Calculated properties

PtP2S6 (C2), n-type conduction | r²SCAN + spin-orbit coupling (remark: The undoped crystal's own electrons and holes change the coefficient by 10 μV/K or more up to 10¹⁸ per cm³ at 900 K, and the second set's often at heavier doping and lower temperature too. Those values hang on the gap, and on giving electrons and holes the same relaxation time. r2SCAN usually makes a gap too narrow. HSE06 gives these bands a gap of 1.85 eV) | Seebeck coefficient at 900 K (doping 1e+18 per cm³): -690 μV/K | Seebeck coefficient at 900 K (doping 1e+19 per cm³): -570 μV/K | Seebeck coefficient at 900 K (doping 1e+20 per cm³): -374 μV/K | Seebeck coefficient at 900 K (doping 1e+21 per cm³): -180 μV/K
chalcopyrite ZnGeN2, hole carriers | r²SCAN + spin-orbit coupling | Seebeck coefficient at 900 K (doping 1e+18 per cm³): 778 μV/K | Seebeck coefficient at 900 K (doping 1e+19 per cm³): 580 μV/K | Seebeck coefficient at 900 K (doping 1e+20 per cm³): 385 μV/K | Seebeck coefficient at 900 K (doping 1e+21 per cm³): 206 μV/K
MgBe2Se3 (Cc), hole carriers | HSE06 + spin-orbit coupling | Seebeck coefficient at 900 K (doping 1e+18 per cm³): 687 μV/K | Seebeck coefficient at 900 K (doping 1e+19 per cm³): 489 μV/K | Seebeck coefficient at 900 K (doping 1e+20 per cm³): 296 μV/K | Seebeck coefficient at 900 K (doping 1e+21 per cm³): 129 μV/K
MgInGaF6 (P312), n-type conduction | HSE06 + spin-orbit coupling | Seebeck coefficient at 900 K (doping 1e+18 per cm³): -722 μV/K | Seebeck coefficient at 900 K (doping 1e+19 per cm³): -524 μV/K | Seebeck coefficient at 900 K (doping 1e+20 per cm³): -327 μV/K | Seebeck coefficient at 900 K (doping 1e+21 per cm³): -144 μV/K
AgZnInF6 (P-31c), hole carriers | r²SCAN + spin-orbit coupling (remark: The holes are so heavy that they may hop rather than move in bands, which the calculation assumes) | Seebeck coefficient at 900 K (doping 1e+18 per cm³): 867 μV/K | Seebeck coefficient at 900 K (doping 1e+19 per cm³): 669 μV/K | Seebeck coefficient at 900 K (doping 1e+20 per cm³): 470 μV/K | Seebeck coefficient at 900 K (doping 1e+21 per cm³): 270 μV/K
InSeF (C2/m), hole carriers | HSE06 + spin-orbit coupling | Seebeck coefficient at 900 K (doping 1e+18 per cm³): 698 μV/K | Seebeck coefficient at 900 K (doping 1e+19 per cm³): 499 μV/K | Seebeck coefficient at 900 K (doping 1e+20 per cm³): 302 μV/K | Seebeck coefficient at 900 K (doping 1e+21 per cm³): 111 μV/K
ZrNiGe (Pnma), n-type conduction | HSE06 + spin-orbit coupling | Seebeck coefficient at 900 K (doping 1e+18 per cm³): -38 μV/K | Seebeck coefficient at 900 K (doping 1e+19 per cm³): -38 μV/K | Seebeck coefficient at 900 K (doping 1e+20 per cm³): -45 μV/K | Seebeck coefficient at 900 K (doping 1e+21 per cm³): -83 μV/K
behoite (Be(OH)2), n-type conduction | HSE06 + spin-orbit coupling | Seebeck coefficient at 900 K (doping 1e+18 per cm³): -557 μV/K | Seebeck coefficient at 900 K (doping 1e+19 per cm³): -360 μV/K | Seebeck coefficient at 900 K (doping 1e+20 per cm³): -174 μV/K